Simulation summary

MnNaNi2O6 in C222_1 by r2SCAN+U → crystallographic density Dx 4.13 g/cm³, energy relative to the most stable decomposition products 36 meV/atom
Ge2La3Rh3Si in Pmmn, NM calculation by r2SCAN+rVV10 → crystallographic density Dx 7.82 g/cm³, cohesive energy (E_coh) 5.77 eV per atom, density of states at the Fermi level 0.649 per eV per atom
lithium hexafluorogermanate in P4_2/mnm by r2SCAN → crystallographic density Dx 3.66 g/cm³, cohesive energy (E_coh) 4.34 eV per atom
BMgPt3 in P4mm by r2SCAN → crystallographic density Dx 13.97 g/cm³, cohesive energy (E_coh) 5.50 eV per atom, density of states at the Fermi level 0.319 per eV per atom
Ba2HPd in I4_1/amd by r2SCAN → crystallographic density Dx 5.24 g/cm³, energy relative to the most stable decomposition products 72 meV/atom, cohesive energy (E_coh) 3.11 eV per atom, density of states at the Fermi level 0.50 per eV per atom
Ag2Br3Cs2I in P-4m2 by r2SCAN+rVV10 → crystallographic density Dx 4.99 g/cm³, energy relative to the most stable decomposition products 22 meV/atom, cohesive energy (E_coh) 2.91 eV per atom
Ba2Bi in I4/mmm by PBE → crystallographic density Dx 5.83 g/cm³, energy relative to the most stable decomposition products 25 meV/atom, cohesive energy (E_coh) 2.90 eV per atom, density of states at the Fermi level 0.58 per eV per atom
B12Ga4Mg7 in R3m, NM calculation by r2SCAN → crystallographic density Dx 3.70 g/cm³, cohesive energy (E_coh) 4.35 eV per atom, density of states at the Fermi level 0.216 per eV per atom
stillwellite-type calcium borophosphate by r2SCAN → crystallographic density Dx 3.16 g/cm³, energy relative to the most stable decomposition products -7 meV/atom, cohesive energy (E_coh) 6.11 eV per atom [observed: density = 3.106 g/cm³ (hexagonal)]
B2NiW2 in Immm by r2SCAN → crystallographic density Dx 14.54 g/cm³, energy relative to the most stable decomposition products -36 meV/atom, cohesive energy (E_coh) 7.05 eV per atom, density of states at the Fermi level 0.29 per eV per atom
CoNSr in Cmcm by r2SCAN+rVV10 → crystallographic density Dx 4.81 g/cm³, energy relative to the most stable decomposition products 36 meV/atom, cohesive energy (E_coh) 4.49 eV per atom, density of states at the Fermi level 0.23 per eV per atom
Mo3Nb6O38Se6 in C2 by HSE06+D3 → crystallographic density Dx 4.30 g/cm³, energy relative to the most stable decomposition products 49 meV/atom